{"compound": "nickel tantalate", "space_group": "P4₂/mnm", "system": "Ca substitutional on Ta, 1-in-8 replacement", "method": "GGA-PBEsol", "substitution energy E_sub [eV]": 4.1}
{"compound": "copper(I) tetracyanoborate", "space_group": "P-43m", "system": "Cd substitutional on Cu, 1-in-4 replacement", "method": "N12", "substitution energy E_sub [eV]": 2.4}
{"compound": "MgZrRhAl", "space_group": "F-43m", "system": "neutral Mg-on-Rh antisite, 32-atom cell", "method": "LDA (VWN)", "calculated widest gap in the density of states around E_F [eV]": 0.242, "calculated occupied-unoccupied gap [eV]": 0.000}
{"compound": "C₄NbZr₄", "system": "(001)-oriented slab, thickness t ≈ 9 Å (ordered-cell indices)", "method": "GGA-PBEsol", "unit-cell edge length a [Å]": 7.271, "average nearest-neighbor distance ⟨d_NN⟩ [Å]": 2.210, "thickness between the outermost atoms [Å]": 7.036}
{"compound": "Ir₂Si", "space_group": "Fm-3m", "system": "(111) facet, 12.9 Å thick film", "method": "HSE06", "remark": "doubtful: it includes the strain energy of another functional's geometry", "γ_surf [J/m^2]": 2.2}
{"compound": "KCaAs", "space_group": "P4/nmm", "system": "(100) surface, 12.7 Å film", "method": "r2SCAN+D3(BJ)", "remark": "doubtful: it includes the strain energy of another functional's geometry", "γ_surf [J/m^2]": 0.6}
{"compound": "In₅N₆Sc", "space_group": "P31m", "system": "C substitutional on N (site 2 of 3), 1-in-18 replacement", "method": "N12", "substitution energy E_sub [eV]": 3.4}
{"compound": "Mn3Al10", "space_group": "P63/mmc", "system": "Ag substituting for Mn, 1 in 6", "method": "r²SCAN", "remark": "doubtful", "substitution energy E_sub [eV]": 1.5}
{"compound": "K2FeC4O4", "space_group": "Fddd", "system": "Mn substituting for Fe, 1 in 4", "method": "SCAN+rVV10", "net μ_spin per cell [Bohr magnetons]": 1, "max. atomic spin moment m_s [Bohr magnetons]": 0.224}
{"compound": "AlCoHfIr", "space_group": "I-4m2", "method": "HISS", "calculated bandgap [eV]": 0.0}
{"compound": "BaO₃₂PbTa₁₅", "space_group": "R3", "method": "HSE06", "average DOS within approximately ±0.4 eV of the Fermi level [states/eV per atom]": 0.109}
{"compound": "FIrS", "space_group": "P3m1", "system": "nanosheet, 1L", "method": "rVV10", "cleavage energy [J/m^2]": 0.5}
{"compound": "Au₂Cs₂S₄Sn", "space_group": "C2/c", "system": "Bi substitutional on Sn, 1-in-4 replacement", "method": "r2SCAN+rVV10", "net μ_spin per cell [Bohr magnetons]": 1, "max. atomic spin moment m_s [Bohr magnetons]": 0.158}
{"compound": "AuAg3In8", "space_group": "Pm-3m", "system": "(111) surface, 7.6 Å film", "method": "GGA-PBEsol", "γ_surf [J/m^2]": 0.6}
{"compound": "lithium indium diselenide", "space_group": "R-3m", "system": "(10-10) facet, 5.6 Å thick film", "method": "LDA", "calculated bandgap [eV]": 0.4, "experiment": "bulk LiInSe2 (Pna21): band gap = 2.86 eV"}
{"compound": "In₆S₃Se₂Te", "space_group": "Cm", "system": "nanosheet, 1L", "method": "r2SCAN+D3(BJ)", "remark": "doubtful", "ionisation energy [eV]": 6.1}
{"compound": "quaternary Heusler CrFeCoGe", "space_group": "F-43m", "method": "SevenNet-0 (machine-learned potential)", "average volume per atom [Å3/atom]": 12}
{"compound": "AgCa₂Pd₃", "space_group": "R-3m", "method": "GGA-PBEsol", "formation energy per atom [eV per atom]": -0.6}
{"compound": "S₂Se₇TeZn₁₀", "space_group": "P1", "system": "distant pair", "method": "r²SCAN", "remark": "doubtful: the cell, or its vacuum, may be too small for this result", "defect–defect interaction energy (negative if attractive) [eV]": -0.035}
{"compound": "frankdicksonite (barium fluoride)", "system": "(110) facet, 4.3 Å thick film", "method": "HISS+SOC", "ionisation energy [eV]": 9.1}
{"compound": "Al₅SnSr₅", "space_group": "P-6m2", "system": "Hg substitutional on Al (3-fold site), 1-in-20 replacement", "method": "OFR2", "remark": "doubtful: it includes the strain energy of another functional's geometry", "substitution energy E_sub [eV]": -0.3}
{"compound": "Ag₂AsBiCu₄Se₈", "space_group": "Amm2", "method": "r²SCAN", "mean nearest-neighbour (NN) distance of bismuth for a coordination number of 4 [Å]": 2.698}
{"compound": "ordered In₀.₅Al₀.₅Se", "space_group": "I4/mcm", "system": "(100) facet, 4.1 Å thick film", "method": "HSE06", "remark": "doubtful", "electron affinity [eV]": 5.4}
{"compound": "AgAu₇Hf₈In₈", "space_group": "P-4m2", "system": "distant pair", "method": "PBE0", "remark": "doubtful: it includes the strain energy of another functional's geometry", "defect–defect interaction energy (negative if attractive) [eV]": -0.003}